{"compound": "monolayer WSSe (S side down) on Mo(111)", "method": "r2SCAN+rVV10 with HSE06 band edges", "remark": "the sheet didn't stay whole; this method failed a lab check: a barrier's change between two contacts, against spectra", "electron barrier [eV]": 0.748, "hole barrier [eV]": 1.18}
{"compound": "P42/nmc ZrO2(001) on Pna21 MgSiN2(010)", "method": "r2SCAN+rVV10 with HSE06 band edges", "valence offset (film less substrate) [eV]": -1.28, "conduction offset (film less substrate) [eV]": -1.17}
{"compound": "ZnS (110) [F-43m]/Y6WO12 (01-12) [R-3]", "method": "r2SCAN+rVV10", "work of separation [J/m²]": 1.43, "shortest distance across [Å]": 1.96, "interface dipole [eV]": 3.24}
{"compound": "AuSn (0001) [P63/mmc]/KInTe2 (100) [I4/mcm]", "method": "r2SCAN+rVV10", "shortest distance across [Å]": 2.65, "interface dipole [eV]": 0.143}